DFT results

Rb3ReBr2F6 (C2/m, #12) by hybrid DFT (HSE06) → computed band gap 1.5 eV
intermetallic Ti4TaPt5 (P4/mmm, #123) by DFT (r2SCAN) → formation energy -0.9 eV/atom
intermetallic Ca4Ni3Zn (Pmm2, #25) by DFT (r2SCAN) → electrons per atom (filled shells, Ni 3d) 9.1, band centre from the Fermi level (filled shells, Ni 3d) -1.56 eV, electrons per atom (filled shells, Zn 3d) 10, band centre from the Fermi level (filled shells, Zn 3d) -7.37 eV
uranium arsenide (U2As) (P2_1/m, #11) by DFT (r2SCAN) → net spin moment (with spin-orbit coupling) 2.52 μB per formula unit
La2H2TeSe (P-3m1, #164) by DFT (r2SCAN) → energy above hull 10 meV/atom, cohesive energy 4.50 eV/atom, density 6.29 g/cm³, formation energy with spin-orbit coupling -1.612 eV/atom
Heusler Ir2MnAl (Fm-3m, #225) by DFT (r2SCAN) → permittivity at 633 nm (ε1) 8.8, permittivity at 633 nm (ε2) 21
intermetallic Cu2Ag3Zn7 (P2/m, #10) by DFT (r2SCAN) → plasma frequency 6.88 eV, rms Fermi velocity 11.2 ×10⁵ m/s, resistivity times mean free path 12.1 ×10⁻¹⁶ Ω m², lowest plasma frequency 6.12 eV, highest plasma frequency 7.68 eV, resistivity times mean free path along best axis 9.90 ×10⁻¹⁶ Ω m²
UCmO4 (R-3m, #166) by r²SCAN+U shifted to the HSE06 gap → onset of direct absorption at 1 per μm 2.96 eV, computed onset above band gap 0.25 eV, onset of direct absorption at 10 per μm 4.04 eV, direct absorption at 589 nm 0.00 per μm, efficiency of an ideal solar cell 0.5 μm thick by direct absorption 4.7 %
C4H3Cl4O4Rb (P-1, #2) by r²SCAN+rVV10 → mean Bader basin volume (Rb) 25.4 Å³, mean Bader basin volume (H) 3.8 Å³, mean Bader basin volume (C) 5.8 Å³, mean Bader basin volume (O) 16.3 Å³, mean Bader basin volume (Cl) 29.3 Å³
PbSbF7 (P-1, #2) by r²SCAN+rVV10 → electron effective mass 1.10 m_e
Ta2NiGe (P21/m) by DFT (r2SCAN) → mean Bader charge (Ta) 1.12 e, mean Bader charge (Ni) -1.13 e, mean Bader charge (Ge) -1.11 e
potassium lithium copper selenide (KLiCu2Se2) (P-3m1, #164) by DFT (r2SCAN) → field gradient Vzz (Se) -9.08 ×10²¹ V/m², field gradient's asymmetry (Se) 0.00
Ge2ON2 (Cmc2_1, #36) by DFT (r2SCAN) → electron mass (along a) 0.25 m_e, electron mass (along b) 0.34 m_e, electron mass (along c) 0.38 m_e
Cs4Tl2O (R-3m) by DFT (r2SCAN) → log moment slope with log volume 0.04, hydrostatic bulk modulus 10.1 GPa
Cs2GeO3 (cesium metagermanate) (P2_1/c, #14) by DFT (r2SCAN) → nearest neighbours (Ge–O) 1.73 Å, nearest neighbours (Cs–O) 2.90 Å
C10H24N2O4 (C2/m, #12) by r²SCAN+rVV10 → formation energy -0.4 eV/atom
Hg3OCl4 (P2_13, #198) by hybrid DFT (HSE06) → computed least direct gap 2.99 eV, computed band gap with spin-orbit coupling 2.70 eV, computed least direct gap with spin-orbit coupling 2.89 eV
LaSc2MgCu4 (R-3m) by DFT (r2SCAN) → width of hyperbolic range 0.00 eV, mean interband ε2 from 800 to 2500 nm 47
lithium cerium neptunium fluoride (Li2CeNpF8) (I-4, #82) by hybrid DFT (HSE06) → sizes of the largest moments within atomic spheres (Np) 3.49 μB, sizes of the largest moments within atomic spheres (Ce) 0.94 μB
HS2IO8 (P2_1/c, #14) by r²SCAN+SOC → valence spin splitting 0.00 meV, valence spin splitting coefficient α 0.00 eV Å, conduction spin splitting 0.00 meV, conduction spin splitting coefficient α 0.00 eV Å
Sr2V3O8 (C2/m) by GW (G0W0 from r²SCAN) → computed band gap 1.6 eV
intermetallic Ba2AuGa2 (C2/c, #15) by DFT (r2SCAN) → elastic constant (C44) 14.3 GPa, elastic constant (C55) 25.7 GPa, elastic constant (C66) 17.1 GPa, elastic constant (C15) 3.0 GPa, elastic constant (C25) 2.9 GPa, elastic constant (C35) -7.9 GPa
rubidium lead chloride (Rb6PbCl8) (R-3, #148) by r²SCAN+rVV10 shifted to the HSE06 gap → onset of direct absorption at 1 per μm 5.51 eV, computed onset above band gap 0.04 eV, onset of direct absorption at 10 per μm 5.52 eV, direct absorption at 589 nm 0.00 per μm, efficiency of an ideal solar cell 0.5 μm thick by direct absorption 0.0 %
Na4CuAuAs2 (C2/m) by DFT (r2SCAN) → mean Bader basin volume (Na) 10.1 Å³, mean Bader basin volume (Cu) 21.1 Å³, mean Bader basin volume (Au) 32.6 Å³, mean Bader basin volume (As) 38.5 Å³